DFT results

the a-Ge₀.₇Si₀.₃O₂/GaN heterojunction was studied in r2SCAN with hybrid band edges (remark: a learned potential made the glass; this method failed a lab check: barrier for electrons), where its electron barrier equals 1.625 eV.
Within r2SCAN with hybrid band edges, the a-Pr₀.₆Mg₀.₄O₁.₃/GaN heterojunction (remark: a learned potential made the glass; this method failed a lab check: barrier for electrons; 4f levels left out) is found to have an electron barrier of 1.223 eV.
Within r2SCAN+rVV10 with HSE06 band edges, Pm-3m AuZn(110) on Imma Zn2SnO4(100) [spinel (110)] (remark: this method failed a lab check: a barrier's change between two metals on one substrate) is found to have an electron barrier of 0.05 eV and a hole barrier of 2.77 eV.
I4/mmm Pt2Si(101) on F-43m AlP(110) was studied in r2SCAN+rVV10 with HSE06 band edges (remark: this method failed a lab check: a barrier's change between two metals on one substrate), where its electron barrier equals 0.94 eV and its hole barrier equals 1.32 eV.
the La(111)–YOF(0001) (rhombohedral oxyfluoride structure) interface was studied in r2SCAN+rVV10 with HSE06 band edges, where its electron barrier equals 1.61 eV.
Ti₂N(110) [P4₂/mnm]/Y₂GeO₅(201̄) [C2/c] was studied in r2SCAN+rVV10 with HSE06 band edges (remark: this method failed a lab check: a barrier's change between two metals on one substrate), where its electron barrier equals 1.04 eV and its hole barrier equals 4.83 eV.
amorphous Mg0.7Ta0.3O1.45 on monolayer MoS2 was studied in r2SCAN with hybrid band edges (remark: a learned potential made the glass; this method failed its lab check), where its electron barrier equals 2.733 eV and its hole barrier equals 1.422 eV.
the GaN(101̄0)–Be interface was studied in r2SCAN with HSE06 band edges (remark: this method failed its lab check), where its electron barrier equals 0.80 eV and its hole barrier equals 2.35 eV.
the CdSe(0001)–Eu interface was studied in r2SCAN with HSE06 band edges (remark: this method failed a lab check: a barrier's change between two contacts on one III–V crystal; this method failed a lab check: a barrier's change between two nitrides or other such compounds on Si or Ge), where its electron barrier equals -0.47 eV and its hole barrier equals 1.88 eV.
Fe₃C(010) [Pnma]/GeO₂(101) [P4₂/mnm] was studied in r2SCAN+rVV10 with HSE06 band edges (remark: this method failed a lab check: a barrier's change between two metals on one substrate), where its electron barrier equals 0.48 eV and its hole barrier equals 3.27 eV.
monolayer arsenene on Pd(110) was studied in r2SCAN+rVV10 with HSE06 band edges (remark: the sheet didn't stay whole; this method failed a lab check: a barrier's change between two contacts, against spectra), where its electron barrier equals 0.947 eV and its hole barrier equals 1.157 eV.
the c-BN(001)–Zr₃Ga₂ interface was studied in r2SCAN with HSE06 band edges (remark: this method failed its lab check), where its electron barrier equals 3.17 eV and its hole barrier equals 2.61 eV.
CuMnAs(100) [P4/nmm]/InNbO₄(111̄) [P2/c] was studied in r2SCAN+rVV10 with HSE06 band edges (remark: this method failed a lab check: a barrier's change between two metals on one substrate), where its electron barrier equals 0.69 eV and its hole barrier equals 4.18 eV.
Within r2SCAN with HSE06 band edges, the 3C-SiC(110)–Be interface (remark: this method failed its lab check) is found to have an electron barrier of 0.19 eV and a hole barrier of 2.03 eV.
the Cu(001)–YOF(0001) (rhombohedral oxyfluoride structure) interface was studied in r2SCAN+rVV10 with HSE06 band edges, where its electron barrier equals 3.07 eV.
Within r2SCAN+rVV10 with HSE06 band edges, FeB(210) [Pnma]/LiF(100) [Fm3̄m] (remark: this method failed a lab check: a barrier's change between two metals on one substrate) is found to have an electron barrier of 6.81 eV and a hole barrier of 5.04 eV.
the β-Ga₂O₃(001)–Ni interface was studied in r2SCAN with HSE06 band edges (remark: this method failed its lab check), where its electron barrier equals 1.00 eV and its hole barrier equals 3.19 eV. In experiments on Ni on Ga2O3 (β), the Schottky barrier for electrons is 1.1 eV (2.8e+17 carriers per cm³, n-type, H3PO4 etched, ideality factor 1.05, I-V and C-V).
the a-Sc₀.₇Al₀.₃O₁.₅/Si heterojunction was studied in r2SCAN with hybrid band edges (remark: a learned potential made the glass; this method failed its lab check), where its electron barrier equals 1.591 eV and its hole barrier equals 3.589 eV.
YPd₃(100) [Pm3̄m]/Cu₂CdGeSe₄(001) [I4̄2m] was studied in r2SCAN+rVV10 with HSE06 band edges (remark: this method failed a lab check: a barrier's change between two metals on one substrate), where its electron barrier equals 0.27 eV and its hole barrier equals 0.56 eV.
Zn dopant on the interfacial Ga site of the NiAl(001)/GaAs(001) contact (1.56 × 10¹⁴ atoms per square centimeter) was studied in r²SCAN (remark: a nearly equal site gives another shift; a lone dopant may differ; an idealized interface; this method failed its lab check on Si and Ge), where its electron barrier equals 0.50 eV and its hole barrier equals 0.46 eV.
Within r2SCAN with HSE06 band edges, the 6H-SiC(0001̄)–Pd₃P interface (remark: this method failed its lab check) is found to have an electron barrier of 0.83 eV and a hole barrier of 2.08 eV.
Within r2SCAN+rVV10 with HSE06 band edges, NiAl(110) [Pm3̄m]/Mg₃Sb₂(101̄1) [P3̄m1] (remark: this method failed a lab check: a barrier's change between two metals on one substrate) is found to have an electron barrier of 0.22 eV and a hole barrier of 0.29 eV.
TaS₂(0001) [P6₃/mmc]/SiGe(110) [F4̄3m] was studied in r2SCAN+rVV10 with HSE06 band edges (remark: this method failed a lab check: a barrier's change between two metals on one substrate), where its electron barrier equals 0.15 eV and its hole barrier equals 0.86 eV.
IrO2 on AlN(10-10) was studied in r2SCAN with HSE06 band edges (remark: this method failed its lab check), where its electron barrier equals 3.29 eV and its hole barrier equals 2.32 eV.